Computed values

Crystal  Symmetry  Functional  Directional harmonic mean hole mass ⟨1/mh*⟩⁻¹ [m_0]  Hill shear modulus [GPa]  Young's modulus (Voigt–Reuss–Hill average) [GPa]  Second-order elastic constant C11 [GPa]  Second-order elastic constant C12 [GPa]
Be3HgS3Se  P3m1  DFT (PBEsol)  0.608  41.16  105.0  124.6  47.61